First-principles data

compound & space group & system & measured & theory & remark & result \\
\hline
La$_2$SbSe & P4/mmm & - & - & DFT (PBEsol) & - & crystal density 6.491 g cm⁻³; mean distance to the closest neighbouring atom 3.127 angstrom \\
intermetallic IrRu & I4$_1$/amd & - & - & DFT (PBEsol) & - & crystal density 17.81 g cm⁻³; mean distance to the closest neighbouring atom 2.684 angstrom; lattice parameter along the a axis 3.796 angstrom; c 7.589 angstrom; ⟨d⟩ from the Ru site to its 12 NNs 2.684 angstrom \\
Fe2CoAlC & P4/mmm & - & - & DFT (PBEsol) & - & crystal density 6.881 g cm⁻³; mean distance to the closest neighbouring atom 2.002 angstrom; lattice parameter along the a axis 3.699 angstrom; c 3.696 angstrom; ⟨d⟩ from the Co site to its 2 NNs 1.848 angstrom \\
FePb2C6As6 & P-31m & - & - & r²SCAN+rVV10 & - & crystal density 5.313 g cm⁻³; mean distance to the closest neighbouring atom 1.962 angstrom; lattice parameter along the a axis 8.506 angstrom; c 4.947 angstrom; average distance from the As site to its first coordination shell 1.835 angstrom \\
PtRe$_2$Se$_2$Te$_4$ & P-6m2 & - & - & r²SCAN+rVV10 & - & crystal density 8.952 g cm⁻³; mean distance to the closest neighbouring atom 2.649 angstrom; lattice parameter along the a axis 3.624 angstrom; c 20.15 angstrom; ⟨d⟩ from the Re site to its 6 NNs 2.697 angstrom \\
LaNiO6Cl & P312 & - & - & HSE06 hybrid DFT & not the ground state & crystal density 5.157 g cm⁻³; mean distance to the closest neighbouring atom 1.782 angstrom; lattice parameter along the a axis 4.953 angstrom; c 4.987 angstrom; ⟨d⟩ from the Cl site to its 6 NNs 1.658 angstrom \\
WGaI$_6$ (tungsten gallium iodide) & F-43m & - & - & r2SCAN meta-GGA & - & crystal density 4.934 g cm⁻³; mean distance to the closest neighbouring atom 2.861 angstrom; lattice parameter along the a axis 11.10 angstrom; average distance from the I site to its first coordination shell 2.710 angstrom \\
CoRhNi$_4$Zn$_2$C$_2$ & I4/mmm & - & - & r2SCAN meta-GGA & - & crystal density 8.510 g cm⁻³; mean distance to the closest neighbouring atom 2.029 angstrom; lattice parameter along the a axis 5.312 angstrom; c 7.625 angstrom; ⟨d⟩ from the Rh site to its 2 NNs 1.992 angstrom \\
PbCd$_2$ZnSe$_4$ (lead cadmium zinc selenide) & P1 & P1 ordering, 54% unlike pairs & - & HSE06 hybrid DFT & - & crystal density 6.023 g cm⁻³; mean distance to the closest neighbouring atom 2.590 angstrom; lattice parameter along the a axis 7.337 angstrom; b-axis length 8.421 angstrom; c 8.579 angstrom \\
intermetallic TiNbNi$_2$Cd$_2$ & P-3m1 & - & - & r2SCAN meta-GGA & - & crystal density 8.669 g cm⁻³; mean distance to the closest neighbouring atom 2.615 angstrom; lattice parameter along the a axis 4.493 angstrom; c 5.292 angstrom; ⟨d⟩ from the Cd site to its 11 NNs 2.779 angstrom \\
Cs2PbCl4 & C2/m & - & - & DFT (PBEsol) & - & crystal density 4.291 g cm⁻³; mean distance to the closest neighbouring atom 3.040 angstrom; lattice parameter along the a axis 13.21 angstrom; b-axis length 4.395 angstrom; c 8.996 angstrom; β (conventional cell) 114.4 deg \\
intermetallic CuIrCoSn & F-43m & - & - & DFT (PBEsol) & - & crystal density 13.04 g cm⁻³; mean distance to the closest neighbouring atom 2.617 angstrom; lattice parameter along the a axis 6.044 angstrom; ⟨d⟩ from the Cu site to its 8 NNs 2.617 angstrom \\
V2Sn & Cmcm & - & - & r2SCAN meta-GGA & - & crystal density 7.757 g cm⁻³; mean distance to the closest neighbouring atom 2.625 angstrom; lattice parameter along the a axis 3.331 angstrom; b-axis length 12.82 angstrom; c 4.424 angstrom; ⟨d⟩ from the Sn site to its 14 NNs 2.942 angstrom \\
TmNiGe & P63/mmc & - & - & DFT (PBEsol) & - & crystal density 9.559 g cm⁻³; mean distance to the closest neighbouring atom 2.579 angstrom; lattice parameter along the a axis 4.131 angstrom; c 7.059 angstrom; ⟨d⟩ from the Ni site to its 3 NNs 2.385 angstrom \\
strontium zirconate & R3c & - & SrZrO3 (Pnma): density 5.48 g/cm³ & DFT (PBEsol) & - & crystal density 5.465 g cm⁻³; mean distance to the closest neighbouring atom 2.166 angstrom; lattice parameter along the a axis 5.815 angstrom; c 14.12 angstrom; ⟨d⟩ from the Zr site to its 6 NNs 2.089 angstrom \\
Ti$_2$SnZrS$_8$ (titanium tin zirconium sulfide) & P3m1 & - & - & r²SCAN+rVV10 & - & crystal density 3.680 g cm⁻³; mean distance to the closest neighbouring atom 2.498 angstrom; lattice parameter along the a axis 3.551 angstrom; c 23.23 angstrom; ⟨d⟩ from the Zr site to its 6 NNs 2.540 angstrom \\
Cr$_2$TiW$_2$N$_5$ (chromium titanium tungsten nitride) & P-6m2 & P-6m2 ordering, 10% unlike pairs & - & DFT (PBEsol) & - & crystal density 10.68 g cm⁻³; mean distance to the closest neighbouring atom 2.087 angstrom; lattice parameter along the a axis 2.801 angstrom; c 27.00 angstrom \\
LaAlGe & P-6m2 & - & - & DFT (PBEsol) & - & crystal density 5.779 g cm⁻³; mean distance to the closest neighbouring atom 2.741 angstrom; lattice parameter along the a axis 4.280 angstrom; c 4.320 angstrom; ⟨d⟩ from the La site to its 12 NNs 3.282 angstrom \\
Cs4AsI & R-3m & P2/m order with 50% unlike pairs & - & r2SCAN meta-GGA & - & crystal density 3.437 g cm⁻³; mean distance to the closest neighbouring atom 3.645 angstrom \\
TiTa$_2$SnSe$_8$ (titanium tantalum tin selenide) & P2/m & - & - & r²SCAN+rVV10 & - & crystal density 6.815 g cm⁻³; mean distance to the closest neighbouring atom 2.588 angstrom; lattice parameter along the a axis 8.860 angstrom; b-axis length 3.591 angstrom; c 8.891 angstrom; β (conventional cell) 91.86 deg \\
Mg$_2$Zn$_5$STe$_6$ & Cm & - & - & HSE06 hybrid DFT & - & crystal density 4.841 g cm⁻³; mean distance to the closest neighbouring atom 2.592 angstrom; lattice parameter along the a axis 31.10 angstrom; b-axis length 4.322 angstrom; c 6.105 angstrom; β (conventional cell) 101.2 deg \\
PbAl$_2$ZrO$_6$ (lead aluminum zirconium oxide) & R32 & - & - & r2SCAN meta-GGA & - & crystal density 7.122 g cm⁻³; mean distance to the closest neighbouring atom 1.972 angstrom; lattice parameter along the a axis 5.296 angstrom; c 12.91 angstrom; ⟨d⟩ from the Pb site to its 12 NNs 2.675 angstrom \\
Cu$_2$ZnSiTe$_4$ & Ama2 & - & Cu2ZnSiTe4 (tetragonal): density 5.795 g/cm³ (from X-ray cell) & r2SCAN meta-GGA & - & crystal density 5.705 g cm⁻³; mean distance to the closest neighbouring atom 2.563 angstrom; lattice parameter along the a axis 8.475 angstrom; b-axis length 8.469 angstrom; c 11.86 angstrom \\
intermetallic Ta$_2$W$_6$NbCo & Amm2 & - & - & r2SCAN meta-GGA & - & crystal density 16.73 g cm⁻³; mean distance to the closest neighbouring atom 2.717 angstrom; lattice parameter along the a axis 3.190 angstrom; b-axis length 4.483 angstrom; c 22.44 angstrom; ⟨d⟩ from the Co site to its 8 NNs 2.721 angstrom \\
CsRbHgTe (cesium rubidium mercury telluride) & P4$_2$22 & - & - & HSE06 hybrid DFT & - & crystal density 5.152 g cm⁻³; mean distance to the closest neighbouring atom 3.796 angstrom; lattice parameter along the a axis 8.887 angstrom; c 8.923 angstrom \\
Ba$_3$V$_2$O$_7$ (barium vanadium oxide) & I4/mmm & alternating spin-up and spin-down (100) planes & - & r2SCAN meta-GGA & - & crystal density 6.283 g cm⁻³; mean distance to the closest neighbouring atom 2.152 angstrom \\
K$_2$PdS$_2$ (potassium palladium sulfide) & Cmc2$_1$ & - & - & r2SCAN meta-GGA & - & crystal density 3.315 g cm⁻³; mean distance to the closest neighbouring atom 2.700 angstrom; lattice parameter along the a axis 3.625 angstrom; b-axis length 11.58 angstrom; c 11.88 angstrom; minimum pair distance r$_{min}$ around Pd sites 2.381 angstrom \\
Mg$_2$PbCl$_6$ (magnesium lead chloride) & P-31m & - & - & HSE06 hybrid DFT & - & crystal density 3.402 g cm⁻³; mean distance to the closest neighbouring atom 2.551 angstrom; lattice parameter along the a axis 6.496 angstrom; c 6.257 angstrom; ⟨d⟩ from the Cl site to its 2 NNs 2.505 angstrom \\
Ta2PdSi2 & P4/mbm & - & - & r2SCAN meta-GGA & - & crystal density 11.61 g cm⁻³; mean distance to the closest neighbouring atom 2.461 angstrom; lattice parameter along the a axis 6.398 angstrom; c 3.665 angstrom; ⟨d⟩ from the Ta site to its 15 NNs 2.955 angstrom \\
O$_4$PdPtRb$_2$ & P1 & - & - & r2SCAN meta-GGA & - & crystal density 5.178 g cm⁻³; mean distance to the closest neighbouring atom 2.179 angstrom; lattice parameter along the a axis 7.661 angstrom; b-axis length 8.825 angstrom; c 8.826 angstrom \\
Na2YScTe4 & P2/m & - & - & DFT (PBEsol) & - & crystal density 4.873 g cm⁻³; mean distance to the closest neighbouring atom 3.017 angstrom; lattice parameter along the a axis 7.394 angstrom; b-axis length 4.270 angstrom; c 7.845 angstrom; β (conventional cell) 108.3 deg \\
gallium vanadate & Cmcm & - & - & HSE06 hybrid DFT & - & crystal density 4.413 g cm⁻³; mean distance to the closest neighbouring atom 1.741 angstrom; lattice parameter along the a axis 5.568 angstrom; b-axis length 8.238 angstrom; c 6.060 angstrom; ⟨d⟩ from the Ga site to its 6 NNs 1.993 angstrom \\